Ba2Zn2OSe2F2 [#139] / GGA-PBEsol / electron band mass 0.33 m_e
Cs2CaSe2 [Ibam] / GGA-PBEsol / E_f -1.43 eV per atom